| compound | symmetry | case | method | remark | result |
|---|---|---|---|---|---|
| Al₄Zr₂C₅ | #166 | Hg-on-Al substitution (site 1 of 2), Hg doping level: 8.33% | DFT (r2SCAN) | - | density of states within about 0.4 eV of the Fermi level 0.205 states/eV per atom |
| Y4Bi3 | I-43d | neutral Y vacancy, 28-atom cell | DFT-PBEsol | - | density of states within about 0.4 eV of the Fermi level 0.847 states/eV per atom |
| SrCaGaSi | #38 | - | DFT (r2SCAN) | - | density of states within about 0.4 eV of the Fermi level 0.355 states/eV per atom |
| Hf₇C₃ | #166 | - | r2SCAN+D3(BJ) | - | density of states within about 0.4 eV of the Fermi level 0.525 states/eV per atom |
| Y₂IrPdC | #123 | neutral missing Ir atom, 40-atom simulation cell | DFT-PBEsol | - | density of states within about 0.4 eV of the Fermi level 0.437 states/eV per atom |
| Nb₂TiSiC₄ | #156 | neutral missing Nb atom (site 1 of 2), 32-atom simulation cell | DFT (r2SCAN) | - | density of states within about 0.4 eV of the Fermi level 0.299 states/eV per atom |
| InAl₅ | #123 | Zn-on-Al substitution (site 1 of 3), 1/20 substitution | MS-PBEl | doubtful: the k-mesh, or the interpolation on it, may be too coarse | density of states within about 0.4 eV of the Fermi level 0.377 states/eV per atom |
| Fe₁₃Si₃ | #221 | Os-on-Fe substitution (site 3 of 4), 1/26 substitution | DFT-PBEsol | - | density of states within about 0.4 eV of the Fermi level 0.963 states/eV per atom; spin polarisation near the Fermi level 20.55 %; net spin moment of the cell 42.86 μB; largest spin moment on one atom 2.479 μB |
| Zr₁₀Mo₁₀B₂C₁₃ | #1 | intermediate pair configuration | DFT (r2SCAN) | - | density of states within about 0.4 eV of the Fermi level 0.435 states/eV per atom |
| Hf₅Te₄ | #87 | Ba-on-Hf substitution (12-fold site), 1/15 substitution | hybrid DFT (HSE06) | - | density of states within about 0.4 eV of the Fermi level 0.458 states/eV per atom |
| Cu4Li3 | C2/m | - | WC | - | density of states within about 0.4 eV of the Fermi level 0.293 states/eV per atom |
| PbGe5Se6 | P-62m | - | optPBE-vdW | - | density of states within about 0.4 eV of the Fermi level 0.189 states/eV per atom |
| TiMoC | #160 | S-on-C substitution (site 2 of 2), 1/8 substitution | DFT-PBEsol | - | density of states within about 0.4 eV of the Fermi level 0.734 states/eV per atom |
| 6R-TaSe₂ | - | - | r2SCAN+rVV10 | - | density of states within about 0.4 eV of the Fermi level 0.547 states/eV per atom |
| Zr₃Ag | #223 | Pd-on-Ag substitution, Pd doping level: 25% | MS2 | - | density of states within about 0.4 eV of the Fermi level 1.140 states/eV per atom |
| Ta₃Nb₂Se₄ | #8 | - | DFT (r2SCAN) | - | density of states within about 0.4 eV of the Fermi level 0.488 states/eV per atom; energy of mixing from Nb5Se4 and Ta5Se4 in the I4/m structure 13.33 meV/atom |
| Nb₃HfO₈ | #47 | - | DFT (r2SCAN) | - | density of states within about 0.4 eV of the Fermi level 0.422 states/eV per atom |
| Au₅Sb₃ | #25 | - | DFT-PBEsol | doubtful | density of states within about 0.4 eV of the Fermi level 0.347 states/eV per atom |
| Cu₂Ge | #129 | neutral Ge self-interstitial, 24-atom simulation cell | BEEF-vdW | - | density of states within about 0.4 eV of the Fermi level 0.295 states/eV per atom |
| La6PtSe3S2 | P-1 | neutral Pt-on-S antisite, 36-atom cell | HISS | - | density of states within about 0.4 eV of the Fermi level 0.486 states/eV per atom |
| Ni₅InTe | #123 | - | r2SCAN+rVV10 | - | density of states within about 0.4 eV of the Fermi level 0.579 states/eV per atom |
| Ti₄Ir₇Si₆ | #229 | vanadium-on-Ti substitution, 1/8 substitution | DFT (LDA) | - | density of states within about 0.4 eV of the Fermi level 0.598 states/eV per atom; spin polarisation near the Fermi level 13.93 %; net spin moment of the cell 1.751 μB; largest spin moment on one atom 1.643 μB |
| TaRhNi₄ | #216 | neutral missing Ta atom, 24-atom simulation cell | AM05 | - | density of states within about 0.4 eV of the Fermi level 1.561 states/eV per atom; spin polarisation near the Fermi level -0.42 %; net spin moment of the cell 0.112 μB; largest spin moment on one atom 0.006 μB |
| BaFe2Al9 | P6/mmm | Mn substituting for Fe, 1 in 4 | LAK | - | density of states within about 0.4 eV of the Fermi level 0.347 states/eV per atom; spin polarisation near the Fermi level -41.09 %; net spin moment of the cell 4.582 μB; largest spin moment on one atom 2.624 μB |
| Pt₇Cu₅ | #25 | neutral H in an interstitial position, 36-atom simulation cell | DFT-PBEsol | - | density of states within about 0.4 eV of the Fermi level 0.726 states/eV per atom |
| HfPdCu | P4/nmm | - | AM05 | - | density of states within about 0.4 eV of the Fermi level 0.349 states/eV per atom |
| CaLa₂InO | #10 | Fe-on-In substitution, 1/6 substitution | DFT-PBEsol | - | density of states within about 0.4 eV of the Fermi level 0.692 states/eV per atom; spin polarisation near the Fermi level -9.50 %; net spin moment of the cell 1.544 μB; largest spin moment on one atom 2.624 μB |
| Ta₂MoRh₉ | #123 | neutral Mo on the Ta site, 48-atom simulation cell | hybrid DFT (HSE06) | - | density of states within about 0.4 eV of the Fermi level 0.456 states/eV per atom |
| NiSn4Sb5 | Fmmm | - | vdW-DF2 | - | density of states within about 0.4 eV of the Fermi level 0.570 states/eV per atom |
| LaNi₆Si₄ | #187 | Ga-on-Si substitution (9-fold site), 1/12 substitution | DFT (LDA) | - | density of states within about 0.4 eV of the Fermi level 0.566 states/eV per atom |
| LaAu₁₀Ag₂ | #2 | Li-on-Ag substitution, 1/4 substitution | SOGGA | - | density of states within about 0.4 eV of the Fermi level 0.302 states/eV per atom |
| 1T-TiSe₂ | - | - | rev-vdW-DF2 | - | density of states within about 0.4 eV of the Fermi level 0.372 states/eV per atom |